DFT results

Compound	Space group	Case	Theory	Remark	Result
NiAl	Pm-3m	Sc atom occupying a Ni lattice site	RPBE on r2SCAN geometries	not checked against measurements	solution energy (against bulk Sc and bulk Ni) 1.99 eV
interstitial Nb in amorphous Pd₈₀Si₂₀	-	relaxed from the largest voids, mean over sites	RPBE on r2SCAN geometries	not checked against measurements; a learned potential made the glass	solution energy (against bulk Nb) 0.02 eV
amorphous-phase ZrSiO₄	-	one Ne atom, at one cell's lowest site, centred 2.48 Å from the nearest atom of the undisturbed glass, closest contact Ne to O 2.60 Å	rev-vdW-DF2 on r2SCAN+rVV10 geometries	not checked against measurements; a learned potential made the glass	solution energy (from the free gas, negative if bound) 0.12 eV
Ta₄N₅	I4/m	B in an interstitial position, most stable site, B next to 3 N, B taken from α-rhombohedral B	r2SCAN+rVV10 on rescaled r2SCAN geometries	not checked against measurements	solution energy (without zero-point energy) 2.91 eV
Co	P6₃/mmc	bound vacancy–helium pair, ferromagnetic, He next to 12 Co, including the vacancy's formation, He taken from He gas	RPBE	not checked against measurements	solution energy (without zero-point energy) 4.02 eV; solution energy (with zero-point energy) 4.09 eV
RhSi	Pnma	Nb in an interstitial position	RPBE on r2SCAN geometries	not checked against measurements; it pushes an atom of Rh off its site	solution energy (against bulk Nb) 3.44 eV
single Ni impurity in phosphosilicate glass at 1 P : 8 Si	-	charge -1, Fermi level at mid-gap, mean over cells' lowest sites	r²SCAN	not checked against measurements; the glass is a bond-switching model	solution energy (against bulk Ni) 3.29 eV; solution energy (against a free Ni atom) -1.30 eV
Ti3SiC2	P63/mmc	Zr on Si's site	optB86b-vdW on r2SCAN geometries	not checked against measurements	solution energy (against bulk Zr and bulk Si) 1.48 eV
interstitial Bi in amorphous Ru₅₀Ta₅₀	-	relaxed from the largest voids, mean over sites	RPBE on r2SCAN geometries	not checked against measurements; a learned potential made the glass	solution energy (against bulk Bi) 2.37 eV
Ti	P6₃/mmc	Ar in an interstitial position, most stable site, Ar next to 6 Ti, Ar taken from Ar gas	r2SCAN+rVV10 on rescaled r2SCAN geometries	not checked against measurements	solution energy (without zero-point energy) 5.96 eV; solution energy (with zero-point energy from r2SCAN) 6.01 eV
NiSi₂	Fm-3m	Au atom occupying a Si lattice site, rich limits set by the pure elements or spontaneous vacancies, ignoring other compounds	optB86b-vdW on r2SCAN geometries	not checked against measurements	solution energy (Ni-rich, Au from bulk Au) -0.39 eV; solution energy (Si-rich, Au from bulk Au) 0.10 eV
HfB₂	P6/mmm	Ag atom occupying a B lattice site	r²SCAN	not checked against measurements; may not be converged with the cell's size	solution energy (against bulk Ag and bulk B) 6.03 eV
NiSi	Pnma	interstitial Ir	PBEsol on r2SCAN geometries	not checked against measurements; it pushes an atom of Ni off its site	solution energy (against bulk Ir) 0.45 eV
ZrSi₂	Cmcm	one Ar atom captured by the Si monovacancy, the lowest of the inequivalent Si sites, Ar next to 12 Si and 4 Zr, including the vacancy's formation, Ar taken from Ar gas, removed Si referred to the pure element	r²SCAN	not checked against measurements	solution energy (without zero-point energy) 5.38 eV; solution energy (with zero-point energy) 5.41 eV
TiSi₂	Cmcm	vanadium atom occupying a Si lattice site, the lowest of the inequivalent sites	PBEsol on r2SCAN geometries	not checked against measurements	solution energy (against bulk V and bulk Si) 0.84 eV
Ta5N6	P63/mcm	Ge on Ta's site, the lowest of the inequivalent sites	r²SCAN	not checked against measurements; the ideal crystal is unstable in this method	solution energy (against bulk Ge and bulk Ta) 3.78 eV
interstitial Ag in amorphous Si₄O₅N₂	-	charge 0, mean over cells' lowest sites	r²SCAN	not checked against measurements; a learned potential made the glass; charge or spin leaves the guest in some cells	solution energy (against bulk Ag) 1.68 eV; solution energy (against a free Ag atom) -1.19 eV
PtAl₂	Fm-3m	K atom occupying a Pt lattice site, rich limits set by the pure elements or spontaneous vacancies, ignoring other compounds	PBEsol on r2SCAN geometries	not checked against measurements	solution energy (Pt-rich, K from bulk K) 5.52 eV; solution energy (Al-rich, K from bulk K) 2.92 eV
TiSi	Pnma	Li atom occupying a Ti lattice site, rich limits set by the pure elements or spontaneous vacancies, ignoring other compounds	PBEsol on r2SCAN geometries	not checked against measurements	solution energy (Ti-rich, Li from bulk Li) 2.13 eV; solution energy (Si-rich, Li from bulk Li) 0.43 eV
an extra Ir atom in amorphous SnO2	-	charge -1, Fermi level at mid-gap, mean over cells' lowest sites	PBEsol on r2SCAN geometries	not checked against measurements; a learned potential made the glass; charge or spin leaves the guest in some cells	solution energy (against bulk Ir) 1.42 eV; solution energy (against a free Ir atom) -6.96 eV
Ta₂C	P-3m1	Pt in an interstitial position	r²SCAN	not checked against measurements	solution energy (against bulk Pt) 5.36 eV
HfC	Fm-3m	Mo atom occupying a Hf lattice site, rich limits set by the pure elements or spontaneous vacancies, ignoring other compounds	r²SCAN	not checked against measurements	solution energy (Hf-rich, Mo from bulk Mo) 1.46 eV; solution energy (C-rich, Mo from bulk Mo) 0.01 eV
interstitial Mo in amorphous SrTiO₃	-	charge +1, Fermi level at mid-gap, mean over cells' lowest sites	r²SCAN	not checked against measurements; a learned potential made the glass	solution energy (against bulk Mo) 1.61 eV; solution energy (against a free Mo atom) -4.01 eV
interstitial Ni in amorphous La₂O₃	-	charge +3, Fermi level at mid-gap, mean over cells' lowest sites	r2SCAN+rVV10 on r2SCAN geometries	not checked against measurements; a learned potential made the glass; the glass settled further in some cells	solution energy (against bulk Ni) 1.84 eV; solution energy (against a free Ni atom) -3.01 eV